First-principles data

crystal & space group & system & functional & remark & result \\
\hline
CaBi2 & Cmcm, no. 63 & (001) surface plane, 11.3 Å thick film & revPBE+D3(BJ) & - & surface energy 0.96 J/m² \\
LiAu2 & P-3m1, no. 164 & neutral V_Au, Li-rich limit, 27-atom supercell under +1.2% (0001) biaxial strain ({111} of the parent cubic lattice) & r2SCAN+SOC & doubtful: it includes the strain energy of another functional's geometry & formation energy 0.33 eV \\